Calculations on AgBr₃ [R3̄m, no. 166] with r2SCAN+rVV10 shifted to the HSE06 gap yield a zero-frequency electronic refractive index of 2.55, an optical dielectric constant of 6.49, a refractive index n (λ = 589 nm) of 3.14, a long-wavelength Δn of 1.537, a double refraction for 589 nm light of 2.584 and a direct absorption edge (α = 1 μm⁻¹) of 1.72 eV.
With r2SCAN shifted to the HSE06 gap, we obtain for SrTcO3 [Pnma] a zero-frequency electronic refractive index of 2.50, an optical dielectric constant of 6.27, a refractive index n (λ = 589 nm) of 2.73, a long-wavelength Δn of 0.010, a double refraction for 589 nm light of 0.010 and a direct absorption edge (α = 1 μm⁻¹) of 2.89 eV.
With r2SCAN shifted to the HSE06 gap, we obtain for K₂SrTiO₄ [Pmn2₁, no. 31] a zero-frequency electronic refractive index of 1.69, an optical dielectric constant of 2.87, a refractive index n (λ = 589 nm) of 1.72, a long-wavelength Δn of 0.016, a double refraction for 589 nm light of 0.018 and an Abbe's number of 36.
Calculations on C₁₀H₁₃NO₂S [P1̄, no. 2] with r2SCAN+rVV10 shifted to the HSE06 gap yield a zero-frequency electronic refractive index of 1.71, an optical dielectric constant of 2.93, a refractive index n (λ = 589 nm) of 1.75, a long-wavelength Δn of 0.219, a double refraction for 589 nm light of 0.250 and an Abbe's number of 29.